Computed values

With r2SCAN meta-GGA, we obtain for InN (P63mc) with Sn on 1.39% of the In sites (4.5×10²⁰ cm⁻³) (periodic array of neutral dopants, at the undoped r2SCAN lattice, no spin-orbit coupling) (remark: not checked against measurements) a number of free electrons per dopant atom of 1.